Computed values

Within r²SCAN, Cu7GaSi2 (space group I4/mmm) is found to have a lightness in the CIE L*a*b* color space of 92, a CIELAB a* (+ red, − green) of -8, a b* value of 45 and a CIELAB chroma of 46.
Ca4Al3Ge (space group Pmm2, orthorhombic) was studied in r²SCAN, where its lightness in the CIE L*a*b* color space equals 75, its CIELAB a* (+ red, − green) equals 7, its b* value equals 5 and its CIELAB chroma equals 9.
Within r²SCAN, ZrPdCuIn (space group F-43m, cubic) is found to have a lightness in the CIE L*a*b* color space of 70, a CIELAB a* (+ red, − green) of 6, a b* value of 2 and a CIELAB chroma of 6.
LaRuAl4Ge2 (space group P4/mmm) was studied in r²SCAN, where its lightness in the CIE L*a*b* color space equals 78, its CIELAB a* (+ red, − green) equals 1, its b* value equals 2 and its CIELAB chroma equals 2.